Crystal & Space group & System & Theory & Surface energy [J/m2] \\
\hline
antiperovskite Mg3SbN (110) & - & - & DFT (r2SCAN) & 1.08 \\
Fe6AlGe & P4/mmm & (112) surface & DFT (r2SCAN) & 1.98 \\
LaCuAl6 (111) & P4/mmm, #123 & - & DFT (r2SCAN) & 1.04 \\
Ba2P7Cl & P21/m & (111) surface & DFT (r2SCAN) & 0.28 \\
ZrFe3Si2 (11-21) & P6/mmm, #191 & - & DFT (r2SCAN) & 2.17 \\
Mg2Pd6P (031) & Immm, #71 & - & DFT (r2SCAN) & 1.37 \\
ScPtGe (101) & Pnma, #62 & - & r2SCAN+rVV10 & 1.59 \\
La2Ni2Te (10-12) & P-6m2, #187 & spin-paired calculation & r2SCAN+rVV10 & 0.95 \\